Compound & Method & Remark & Upper bound on log10(k∞/s⁻¹) at 200 °C & Upper bound on log10(k∞/s⁻¹) at 300 °C & Upper bound on log10(k∞/s⁻¹) at 400 °C \\
\hline
gas-phase reaction Se(vinyl)Cl → SeCl + vinyl & a collision-limit estimate on ωB97M-V//PBE0-D3(BJ) & not checked against measurements & -14.3 & -8.6 & -4.7 \\
the gas-phase reaction HfCl3Br → HfCl3 + Br & a collision-limit estimate on CCSD(T)//PBE0-D3(BJ) & not checked against measurements & -31.5 & -23.2 & -17.3 \\